Calculated properties

Calculations on an O atom (bonded to 1 In, 1 Ga and 2 Zn; 3.11 Å from the defect) at interstitial H (charge -1; as H on metal; nearest metals Zn at 1.6 Å, In at 2.1 Å, Zn at 2.1 Å, Ga at 3.0 Å and In at 3.2 Å) in amorphous InGaZnO4 of low density (4.75 g/cm³) with r²SCAN (remark: such values missed their lab check; a learned potential made the glass; usually not the lowest form at this charge) yield a ¹⁷O quadrupole coupling constant (C_Q) of -2.92 MHz and an EFG tensor asymmetry of 0.67.